We ran PBEsol on CoFe$_9$Pt$_2$ (P2/m, #10) (+2.4% shear strain between [001] and [010]) and found that its density of states within about 0.4 eV of the Fermi energy is 0.826 states/eV per atom, its spin polarisation of the electronic states near the Fermi level is -39.13 %, its largest local magnetic moment (spin contribution) is 2.742 Bohr magnetons, its ΔE vs. the undeformed cell is 2.435 meV atom⁻¹ and its tangential stress is 2.685 GPa. We ran PBE+D3(BJ) on NbS$_4$W (P$\bar{3}$m1, #164) (remark: doubtful) and found that its density of states within about 0.4 eV of the Fermi energy is 0.350 states/eV per atom. When MoNbSe$_8$W$_2$ (Pmm2, #25) (-2.4% uniaxial strain along [001]) is calculated with LDA (remark: doubtful: the average over energy may be far from the value at the Fermi level itself, and can even change the other way), the density of states within about 0.4 eV of the Fermi energy is 0.276 states/eV per atom. We ran optB88-vdW on IPTa (P$\bar{6}$m2, #187) (+1.5% shear strain between [11-20] and [1-100]) and found that its density of states within about 0.4 eV of the Fermi energy is 0.582 states/eV per atom. When Al$_{12}$Hf$_3$Sc (P4mm, #99) (-3% uniaxial strain along [001], other dimensions held) is calculated with PBEsol, the density of states within about 0.4 eV of the Fermi energy is 0.295 states/eV per atom. We ran PBEsol on Ag$_{12}$SbSn$_3$ (Pmm2, #25) (+1.6% uniaxial strain along [001], other dimensions held) and found that its density of states within about 0.4 eV of the Fermi energy is 0.264 states/eV per atom, its ΔE vs. the undeformed cell is 1.741 meV atom⁻¹ and its uniaxial stress (tension positive) is 1.871 GPa. When C$_5$Ge$_3$Si$_4$Sn$_4$ (P3m1, #156) (at 6 GPa) is calculated with LDA, the density of states within about 0.4 eV of the Fermi energy is 0.170 states/eV per atom. When hexagonal Mg$_2$Ni (P6$_2$22, #180) is calculated with LAK, the density of states within about 0.4 eV of the Fermi energy is 0.456 states/eV per atom. We ran LDA on CoNi$_4$Si$_{10}$ (R$\bar{3}$m, #166) (-1.5% uniaxial strain along [0001]) and found that its density of states within about 0.4 eV of the Fermi energy is 0.219 states/eV per atom, its ΔE vs. the undeformed cell is 2.311 meV atom⁻¹ and its uniaxial stress (tension positive) is -4.099 GPa. When B13C2 (R-3m) (+0.75% biaxial strain in the (10-10) plane) is calculated with PBE, the density of states within about 0.4 eV of the Fermi energy is 0.211 states/eV per atom, the ΔE vs. the undeformed cell is 1.150 meV atom⁻¹ and the average in-plane stress (σ$_{xx}$ + σ$_{yy}$)/2 (tensile > 0) is 3.852 GPa. We ran r2SCAN on Al$_4$C$_4$Zr (P$\bar{3}$m1, #164) (+1.5% shear strain between [11-20] and [0001]) and found that its density of states within about 0.4 eV of the Fermi energy is 0.104 states/eV per atom, its ΔE vs. the undeformed cell is 1.026 meV atom⁻¹ and its tangential stress is 1.877 GPa. We ran PBE on Co$_4$NiSi$_4$V$_3$ (Pm, #6) (-1.6% biaxial strain in the (001) plane) and found that its density of states within about 0.4 eV of the Fermi energy is 0.929 states/eV per atom, its spin polarisation of the electronic states near the Fermi level is 4.19 %, its largest local magnetic moment (spin contribution) is 0.691 Bohr magnetons, its ΔE vs. the undeformed cell is 5.940 meV atom⁻¹ and its average in-plane stress (σ$_{xx}$ + σ$_{yy}$)/2 (tensile > 0) is -5.116 GPa. When dibismuth tetroxide (P4$_2$/mnm, #136) (started as Imma) is calculated with WC, the density of states within about 0.4 eV of the Fermi energy is 0.358 states/eV per atom. When MoN$_6$Ta$_5$ (P$\bar{6}$m2, #187) (+2.4% biaxial strain in the (0001) plane, other dimensions held) is calculated with r2SCAN, the density of states within about 0.4 eV of the Fermi energy is 0.163 states/eV per atom, the ΔE vs. the undeformed cell is 31.37 meV atom⁻¹ and the average in-plane stress (σ$_{xx}$ + σ$_{yy}$)/2 (tensile > 0) is 18.62 GPa. We ran r2SCAN on N$_2$NbZr (Fd$\bar{3}$m, #227) and found that its density of states within about 0.4 eV of the Fermi energy is 0.349 states/eV per atom. We ran PBE on C$_3$Hf$_2$V (C2/m, #12) (+1% uniaxial strain along [010]) and found that its density of states within about 0.4 eV of the Fermi energy is 0.380 states/eV per atom, its ΔE vs. the undeformed cell is 1.546 meV atom⁻¹ and its uniaxial stress (tension positive) is 4.208 GPa. When Se$_3$Te$_5$Ti$_4$ (Pm, #6) (on the lattice of Mo4Se3Te5) is calculated with LDA, the density of states within about 0.4 eV of the Fermi energy is 0.523 states/eV per atom. When Ge$_3$Sb$_2$Se$_3$Te$_3$ (C2/m, #12) (+2.4% biaxial strain in the (001) plane) is calculated with PBEsol, the density of states within about 0.4 eV of the Fermi energy is 0.291 states/eV per atom, the ΔE vs. the undeformed cell is 9.426 meV atom⁻¹ and the average in-plane stress (σ$_{xx}$ + σ$_{yy}$)/2 (tensile > 0) is 2.356 GPa. We ran PBE on MoO2-type technetium(IV) oxide and found that its density of states within about 0.4 eV of the Fermi energy is 0.534 states/eV per atom. When WRu3O8 (P2/m) is calculated with LDA, the density of states within about 0.4 eV of the Fermi energy is 0.617 states/eV per atom. We ran PBEsol on Si$_2$TaZr (Pmc2$_1$, #26) and found that its density of states within about 0.4 eV of the Fermi energy is 0.433 states/eV per atom. We ran r2SCAN on Co$_2$S$_6$Ta$_9$ (P$\bar{6}$2m, #189) (+1.5% biaxial strain in the (0001) plane) and found that its density of states within about 0.4 eV of the Fermi energy is 0.462 states/eV per atom. We ran PBE on Co$_7$Ge$_6$Hf$_4$ (Im$\bar{3}$m, #229) (at 5 GPa) (remark: doubtful: the average over energy may be far from the value at the Fermi level itself, and can even change the other way) and found that its density of states within about 0.4 eV of the Fermi energy is 0.426 states/eV per atom. When MoN$_6$W$_5$ (P$\bar{6}$m2, #187) (+1.5% biaxial strain in the (0001) plane) is calculated with r2SCAN, the density of states within about 0.4 eV of the Fermi energy is 0.533 states/eV per atom, the ΔE vs. the undeformed cell is 8.703 meV atom⁻¹ and the average in-plane stress (σ$_{xx}$ + σ$_{yy}$)/2 (tensile > 0) is 9.155 GPa. When HfN$_8$Ti$_7$ (P2/m, #10) (-0.5% biaxial strain in the (100) plane) is calculated with PBEsol, the density of states within about 0.4 eV of the Fermi energy is 0.392 states/eV per atom, the ΔE vs. the undeformed cell is 1.025 meV atom⁻¹ and the average in-plane stress (σ$_{xx}$ + σ$_{yy}$)/2 (tensile > 0) is -3.181 GPa. When Y$_2$Zn$_{17}$ (R$\bar{3}$m, #166) (+2.4% uniaxial strain along [0001], other dimensions held) is calculated with PBEsol, the density of states within about 0.4 eV of the Fermi energy is 0.239 states/eV per atom, the ΔE vs. the undeformed cell is 4.484 meV atom⁻¹ and the uniaxial stress (tension positive) is 4.118 GPa. When B$_3$Cr$_2$W (Amm2, #38) is calculated with PBEsol, the density of states within about 0.4 eV of the Fermi energy is 0.633 states/eV per atom. When Ta3VTe8 (P3m1) is calculated with PBE, the density of states within about 0.4 eV of the Fermi energy is 0.652 states/eV per atom, the spin polarisation of the electronic states near the Fermi level is -5.03 % and the largest local magnetic moment (spin contribution) is 1.144 Bohr magnetons. We ran r2SCAN on NbZr3O8 (I4/mmm) (remark: doubtful) and found that its density of states within about 0.4 eV of the Fermi energy is 0.340 states/eV per atom. We ran PBEsol on Ca$_3$O$_7$OsZr (I4mm, #107) and found that its density of states within about 0.4 eV of the Fermi energy is 0.277 states/eV per atom, its spin polarisation of the electronic states near the Fermi level is 0.00 % and its largest local magnetic moment (spin contribution) is 0.059 Bohr magnetons. When FeO$_2$Sr (P4/mmm, #123) (spins alternating (100) planes) is calculated with LDA (remark: doubtful), the density of states within about 0.4 eV of the Fermi energy is 0.674 states/eV per atom. We ran PBE+D2 on SiV (Cmmm, #65) and found that its density of states within about 0.4 eV of the Fermi energy is 0.735 states/eV per atom.